With r2SCAN, we obtain for NiTeS2 (R-3m) a lattice constant a of 3.452 Å, a lattice constant c of 22.89 Å, a density of 5.282 g/cm³, a mean distance to the nearest neighbour of 2.394 Å and a shortest distance between two atoms of 2.310 Å.
Calculations on a (11-20)-oriented film of Al3GaP3As (about 10 Å thick (on the ordered crystal's own axes)) with optPBE-vdW yield an ionization energy of 5.77 eV.
Calculations on GaMg2 (10-10) (R32) (9.2 Å film) with MACE-MPA-0 (machine-learned potential) yield a surface energy of 0.62 J/m2.
With HSE06, we obtain for Zn2Ag4Ca (101) (I4/mmm) (12.5 Å film) (remark: doubtful: it includes the strain energy of another functional's geometry) a surface energy of 0.88 J/m2.
With r2SCAN+D4, we obtain for α-dimagnesium tricarbide a theoretical smallest direct gap of 3.002 eV.
Calculations on SnGeSi4 (P3m1) with SG4 yield a density of states within about 0.4 eV of the Fermi level of 0.103 states/eV per atom.
With HSE06, we obtain for Pb substituting for Al (site 2 of 5) in MgLa2Al7 (P-4m2) (1 in 28) a substitution energy of 0.99 eV.
With r2SCAN, we obtain for InGa2As3 (C2221) a volume of 24.5 Å³/atom.
Calculations on the (010) surface of BeZnTe2 (Pna21) (12.4 Å film) with r2SCAN yield a surface energy of 0.32 J/m2.
Calculations on Al4Ga3Ba (P4/mmm) with HSE06 (remark: doubtful) yield a density of states within about 0.4 eV of the Fermi level of 0.215 states/eV per atom.
Calculations on RuMnScSi2 (100) (I-4m2) (3.9 Å film) with HSE06 yield a net moment of 0.81 μB/atom.
With PBEsol+SOC, we obtain for the point defect Co_Si in FeSi2 (iron disilicide) (P4/mmm) (1 in 16) a density of states within about 0.4 eV of the Fermi level of 0.466 states/eV per atom, a net spin moment of the cell of 0.740 μB, a largest spin moment on one atom of 0.543 μB and a largest orbital moment on one atom, in size of 0.047 μB.
With OFR2, we obtain for Sn4Cd2Te5S (Cmmm) a density of states within about 0.4 eV of the Fermi level of 0.179 states/eV per atom.
Calculations on La3InGe (Fmmm) with PBEsol yield a volume of 28.6 Å³/atom.
With HSE06, we obtain for GaHgSbTe (11-20) (R3m) (4.4 Å film) an electron affinity of 3.63 eV.
With PBEsol+SOC, we obtain for GdSr2O4 (010) (Pbam) (5.0 Å film) a work function of 4.01 eV.
With PBEsol, we obtain for the point defect Au_Pt in AgPtNb6 (Pm-3) (1 in 4) a density of states within about 0.4 eV of the Fermi level of 1.077 states/eV per atom.
Calculations on the point defect V_Pt⁰ in NiPt2Ti3Si3 (Imm2) (36-atom cell, from the pure elements) with HSE06 (remark: doubtful: it includes the strain energy of another functional's geometry) yield a defect formation energy of 3.87 eV.
With r2SCAN, we obtain for VTiHf2O8 (Imm2) an energy of formation of -3.40 eV/atom.
Calculations on PdV (100) (P4/nmm) (9.2 Å film) with r2SCAN (remark: doubtful: the cells may be in different spin or electronic states, so their differences needn't come from the stated change) yield a surface energy of 1.92 J/m2.
Calculations on the point defect S_Se (site 2 of 4) in WTaSe2Te2 (P3m1) (1 in 12) with rVV10 yield a substitution energy of -0.59 eV.
Calculations on the point defect Pd_Te⁰ (4-fold site) in Pd3Te8 (R-3) (33-atom cell, Pd-rich) with optPBE-vdW (remark: doubtful: it includes the strain energy of another functional's geometry) yield a defect formation energy of 0.51 eV.
Calculations on Li substituting for Mg in MgZn3S4 (Pmm2) (1 in 4) with r2SCAN yield a lattice constant a of 3.833 Å, a lattice constant b of 7.696 Å, a lattice constant c of 5.450 Å, a mean distance from the doped site to its 4 nearest neighbours of 2.380 Å and a change in volume per atom of -0.997 %.
With PBEsol, we obtain for In3Ag2CuMg6Ba3 (Fmm2) a mean distance from Cu to its 5 nearest neighbours of 2.677 Å.